Calculated properties

DFT-r2SCAN run on Al9 La1 Sr2 [#166] finished: basal-plane resistivity due to electron-phonon scattering at 300 K = 33.84 μΩ-cm, c-axis resistivity due to electron-phonon scattering at 300 K = 44.41 μΩ-cm, dimensionless electron–phonon coupling λel-ph = 0.481, electron MFP at 300 K = 6.140 nm
DFT-r2SCAN run on AgHg2InTe4 [I-42m] finished: volume per atom = 34.8 Å³ per atom
DFT-HSE06 run on Au3 Rb1 Te2 [#164] (remark: doubtful: two programs disagree under PBEsol) finished: calculated direct band gap = 2.793 eV
DFT-HSE06 run on Ag1 Al7 [#65] (remark: doubtful: it includes the strain energy of another functional's geometry) finished: formation enthalpy = 0.03 eV per atom